First-principles data

InP, substitutional As on the In site (As_In), net spin 1 μB at charge +1 and 0 μB at charge 0 | DD-r²SCAN (remark: such barriers missed their lab check, and real ones can be far lower) | Marcus barrier height for electron trapping at the defect with charge +1 0.19 eV | Eb,p (classical, CC diagram, q = 0 before capture) 0.98 eV | Marcus barrier for hole capture in charge state 0 0.72 eV
bixbyite In2O3 (Ia-3), Zn on In's site next to a vacancy of In, on the In site with 6 O neighbours at a mean 2.18 Å and the In site with 6 O neighbours at a mean 2.19 Å, net spin 3 μB at charge +1 and 2 μB at charge 0 | DD-r²SCAN (remark: the same atoms are lower as another defect; the spin is unsure; the carrier changes its orbital on the way; the host also self-traps holes; such barriers missed their lab check, and real ones can be far lower) | Marcus barrier for hole capture in charge state 0 0.01 eV
InGaZnO₄ (P2/m), vacancy–Hf defect pair (Va_Ga–Hf_In), with its cations ordered, on the In site with 6 O neighbours at a mean 2.19 Å, net spin 0 μB at charge +2 and 1 μB at charge +1, in a metastable form at charge +2 and +1 | DD-r²SCAN (remark: the same atoms are lower as another defect; the spin is unsure; may be a broken-symmetry spin state; the carrier changes its orbital on the way; such barriers missed their lab check, and real ones can be far lower) | Marcus barrier for hole capture in charge state +1 0.00 eV
anatase TiO2 (I41/amd), vacancy of Ti, net spin 1 μB at charge -3 and 0 μB at charge -4 | HISS (remark: one charge is never the lowest (negative U); the host also self-traps holes; such barriers missed their lab check, and real ones can be far lower) | Marcus barrier for hole capture in charge state -4 0.00 eV
alpha-quartz SiO2 (P3221), Zr on Si's site next to Zr on Si's site, net spin 0 μB at charge 0 and 1 μB at charge -1, in a metastable form at charge 0 | hybrid DFT (HSE06) (remark: the same atoms are lower as another defect; the pair isn't bound at some charges; from an extrapolated curve; such barriers missed their lab check, and real ones can be far lower) | Marcus barrier height for electron trapping at the defect with charge 0 0.11 eV
Si, Zn–As defect pair (Zn_Si–As_Si), net spin 1 μB at charge 0 and 0 μB at charge -1 | DD-r²SCAN (remark: such barriers missed their lab check, and real ones can be far lower) | Marcus barrier height for electron trapping at the defect with charge 0 1.25 eV | Marcus barrier for hole capture in charge state -1 0.10 eV
ordered Hf₀.₅Zr₀.₅O₂ (Pc), H–W defect pair (Hᵢ–W_Hf), net spin 1 μB at charge 0 and 2 μB at charge -1, in a metastable form at charge 0 | HISS (remark: the host also self-traps holes; such barriers missed their lab check, and real ones can be far lower) | Marcus barrier for hole capture in charge state -1 2.24 eV
monoclinic ZrO₂, substitutional As on the O site (As_O), on the O site with 3 Zr neighbours at a mean 2.09 Å, net spin 0 μB at charge +5 and 1 μB at charge +4, in a metastable form at charge +4 | hybrid DFT (HSE06) (remark: it has rearranged away from the named sites; one charge is never the lowest (negative U); such barriers missed their lab check, and real ones can be far lower) | Marcus barrier height for electron trapping at the defect with charge +5 0.38 eV
GaN, vacancy–Fe defect pair (Va_N–Fe_Ga), net spin 5 μB at charge +3 and 4 μB at charge +2, in a metastable form at charge +2 | HISS (remark: such barriers missed their lab check, and real ones can be far lower) | Marcus barrier height for electron trapping at the defect with charge +3 1.70 eV | Eb,p (classical, CC diagram, q = +2 before capture) 0.03 eV | Marcus barrier for hole capture in charge state +2 0.05 eV
A-type La₂O₃, interstitial O (Oᵢ), net spin 0 μB at charge +2 and 1 μB at charge +1, in a metastable form at charge +1 | DD-r²SCAN (remark: one charge is never the lowest (negative U); one vibration describes it poorly; the host also self-traps holes; from an extrapolated curve; such barriers missed their lab check, and real ones can be far lower) | Marcus barrier for hole capture in charge state +1 0.27 eV
rhombohedral LaAlO₃ (R3̄c), H interstitial (Hᵢ), net spin 1 μB at charge 0 and 0 μB at charge -1 | HISS (remark: one charge is never the lowest (negative U); other motions may carry the capture; one vibration describes it poorly; such barriers missed their lab check, and real ones can be far lower) | Marcus barrier for hole capture in charge state -1 0.51 eV
4H-SiC (P63mc), S on C's site next to interstitial C, on the hexagonal site of C, net spin 0 μB at charge +2 and 1 μB at charge +1 | hybrid DFT (HSE06) (remark: it has rearranged away from the named sites; the pair isn't bound at some charges; other motions may carry the capture; the carrier changes its orbital on the way; such barriers missed their lab check, and real ones can be far lower) | Marcus barrier height for electron trapping at the defect with charge +2 0.40 eV